With r2SCAN+SOC, we obtain for neutral copper on the platinum site (Cu(Pt)) in CuPd9Pt2 [P4/mmm] (48-atom cell, from the pure elements) (remark: doubtful: it includes the strain energy of another functional's geometry) a formation energy E_f of -0.08 eV.
Calculations on a neutral hydrogen vacancy (V(H)) (2-fold site) in AlK2H5 [P4/mmm] (32-atom cell, from the pure elements) with PET-OMat-S (machine-learned potential) yield a formation energy E_f of 1.26 eV.
Calculations on a neutral niobium vacancy (V(Nb)) (site 2 of 2) in AlNb4GeC2 [P-6m2] (32-atom cell, from the pure elements) with PBEsol yield a formation energy E_f of 4.31 eV.
Calculations on a neutral nitrogen vacancy (V(N)) (next to 2 N, 3 Ti and 3 Zr) in TiZr2HfN4 [P3m1] (32-atom cell, from the pure elements) with r2SCAN yield a formation energy E_f of 3.28 eV.
Calculations on a neutral Ag vacancy (site 2 of 7) in Ag14GaSn [Amm2] (32-atom cell, from the pure elements) with PBEsol yield a formation energy E_f of 1.10 eV.
Calculations on a neutral Mn-on-Y antisite in BaYMnS4 [P21/m] (28-atom cell, from the pure elements) with r2SCAN yield a formation energy E_f of 4.56 eV.
With HSE06, we obtain for a neutral Pt vacancy in ZrPtGa [P63/mmc] (36-atom cell, from the pure elements) (remark: doubtful: it includes the strain energy of another functional's geometry) a formation energy E_f of 2.87 eV.
Calculations on neutral hydrogen in an interstitial position (H(i)) in AuTi2 [I4/mmm] (27-atom cell, Ti-rich) with rMS-RPBEl (remark: doubtful: it includes the strain energy of another functional's geometry) yield a formation energy E_f of -0.30 eV.
With MACE-MPA-0 (machine-learned potential), we obtain for a neutral W vacancy in Ta2WMo [F-43m] (32-atom cell, from the pure elements) a formation energy E_f of 3.81 eV.
With PBEsol, we obtain for a neutral gallium vacancy (V(Ga)) (site 5 of 5) in Ga5InPSb5 [P3m1] (36-atom cell, from the pure elements) a formation energy E_f of 1.70 eV.
With BLYP, we obtain for a neutral C interstitial in Nb4AuZnC2 [P-6m2] (32-atom cell, from the pure elements) (remark: doubtful: it includes the strain energy of another functional's geometry) a formation energy E_f of 1.23 eV.
Calculations on a neutral Ni interstitial in SrNiSi [P4/nmm] (24-atom cell, from the pure elements) with rMS-RPBEl (remark: doubtful: it includes the strain energy of another functional's geometry) yield a formation energy E_f of 0.72 eV.
With r2SCAN, we obtain for a neutral titanium vacancy (V(Ti)) (site 2 of 5) in Al2Cu3Ti5 [P3m1] (40-atom cell, from the pure elements) a formation energy E_f of 1.94 eV.
With MS1, we obtain for a neutral actinium vacancy (V(Ac)) in Ac2PH2Br [P-3m1] (24-atom cell, from the pure elements) (remark: doubtful: it includes the strain energy of another functional's geometry) a formation energy E_f of 7.08 eV.
With r2SCAN, we obtain for neutral boron on the aluminum site (B(Al)) (site 1 of 2) in Al2InB2As5 [P1] (30-atom cell, from the pure elements) a formation energy E_f of 1.78 eV.
Calculations on a neutral Zr-on-Te antisite (next to 2 Ti and 1 Zr) in a sheet of Zr2TiTe6 (27-atom cell, from the pure elements) with r2SCAN+SOC (remark: doubtful: it includes the strain energy of another functional's geometry) yield a formation energy E_f of 2.68 eV.
With rMS-RPBEl, we obtain for a neutral bismuth vacancy (V(Bi)) in BiAuCs2 [Cmcm] (32-atom cell, from the pure elements) (remark: doubtful: it includes the strain energy of another functional's geometry) a formation energy E_f of 2.02 eV.
With MACE-MPA-0 (machine-learned potential), we obtain for a neutral aluminum vacancy (V(Al)) (site 1 of 5) in Al7ZnBa2 [P-4m2] (40-atom cell, from the pure elements) a formation energy E_f of 1.27 eV.
Calculations on a neutral rubidium vacancy (V(Rb)) in Bi2Mg2RbCs [P4mm] (24-atom cell, from the pure elements) with HSE06 (remark: doubtful: it includes the strain energy of another functional's geometry) yield a formation energy E_f of 1.77 eV.
With vdW-DF3-opt2, we obtain for a neutral calcium vacancy (V(Ca)) (site 2 of 2) in Ga4Pt4Ca3 [I-42m] (33-atom cell, from the pure elements) (remark: doubtful: it includes the strain energy of another functional's geometry) a formation energy E_f of 2.48 eV.
Calculations on neutral niobium on the selenium site (Nb(Se)) (site 2 of 3) in a sheet of Mo3Nb2S7Se3 (30-atom cell, from the pure elements) with MS-PBEl (remark: doubtful: it includes the strain energy of another functional's geometry) yield a formation energy E_f of 3.10 eV.
Calculations on a neutral S vacancy in Ba4Bi2S [C2/m] (28-atom cell, from the pure elements) with SCAN+rVV10 (remark: doubtful: it includes the strain energy of another functional's geometry) yield a formation energy E_f of 4.96 eV.
With MACE-MPA-0 (machine-learned potential), we obtain for a neutral copper vacancy (V(Cu)) in Cu2RuBa3O9 [P-3m1] (30-atom cell, from the pure elements) a formation energy E_f of 2.39 eV.
With PBEsol, we obtain for a neutral calcium vacancy (V(Ca)) in Ca3NTe [Pm-3m] (40-atom cell, from the pure elements) a formation energy E_f of 0.08 eV.
Calculations on a neutral Mg-on-Ca antisite in Ca2MgZn4Ge3 [P-4m2] (30-atom cell, from the pure elements) with r2SCAN+D3(BJ) (remark: doubtful: it includes the strain energy of another functional's geometry) yield a formation energy E_f of 2.08 eV.
With PBEsol, we obtain for a neutral Cd vacancy (site 2 of 3) in Cd3Hg3Se2Te4 [P1] (24-atom cell, from the pure elements) a formation energy E_f of 1.93 eV.
Calculations on a neutral nickel vacancy (V(Ni)) in Ni4ScAs2 [P42/mnm] (28-atom cell, from the pure elements) with r2SCAN yield a formation energy E_f of 0.70 eV.
Calculations on a neutral palladium vacancy (V(Pd)) in PdLi2Sb [F-43m] (32-atom cell, from the pure elements) with HSE06 (remark: doubtful: it includes the strain energy of another functional's geometry) yield a formation energy E_f of 1.86 eV.
With optB88-vdW, we obtain for neutral antimony on the scandium site (Sb(Sc)) (12-fold site) in WSc6Sb2 [P31m] (27-atom cell, from the pure elements) (remark: doubtful: it includes the strain energy of another functional's geometry) a formation energy E_f of 0.73 eV.
With r2SCAN+SOC, we obtain for a neutral sulfur vacancy (V(S)) (site 2 of 4) in AgRb2PS4 [P-1] (32-atom cell, from the pure elements) (remark: doubtful: it includes the strain energy of another functional's geometry) a formation energy E_f of 1.67 eV.
With HSE06, we obtain for a neutral iron vacancy (V(Fe)) (site 2 of 2) in GaFe6Ge [P-6m2] (24-atom cell, from the pure elements) (remark: doubtful: it includes the strain energy of another functional's geometry) a formation energy E_f of 0.51 eV.
Calculations on a neutral zinc vacancy (V(Zn)) in ordered Mg0.5Zn0.5O [P63mc] (32-atom cell, from the pure elements) with HSE06 (remark: doubtful: it includes the strain energy of another functional's geometry) yield a formation energy E_f of 6.72 eV.